DFT results

Within r2SCAN, aluminum arsenate (space group Pnc2) is found to have a net magnetization of 0.00 Bohr magnetons per atom.
Lu2 Po2 Te1 (space group R3̄m) was studied in HSE06+D3, where its formation enthalpy equals -1.28 eV per atom.
Fe2 V1 (space group I4/mmm) was studied in PBE, where its maximum on-site magnetic moment equals 2.10 μ_B, its μ_0M equals 1.06 T, its abs(P(E_F)) equals 1 % and its energy gain of the FM state over the most stable alternative spin configuration equals 50 meV per magnetic atom.
Within r²SCAN+U, Br6 Cs2 Nb1 V1 (space group P3̄m1) is found to have a volume per atom of 32.8 A^3/atom.
Within r2SCAN, half-Heusler TiRuSb (space group F-43m) is found to have a maximum on-site magnetic moment of 0.54 μ_B, a μ_0M of 0.17 T, an abs(P(E_F)) of 47 % and an energy gain of the FM state over the most stable alternative spin configuration of 16 meV per magnetic atom.
calcium cyanamide (space group I4/mcm) was studied in AFQMC on cohesion (with the RPA's size correction), where its atomisation energy per atom calculated with AFQMC equals 5.64 eV per atom and its relative correlation contribution to the cohesive energy equals 38 %.
Within PBE, La3B2N4 (space group Immm) is found to have a net magnetization of 0.00 Bohr magnetons per atom.
B2 Be3 N4 (space group P6₃/mmc) was studied in r2SCAN, where its volume per atom equals 6.4 A^3/atom.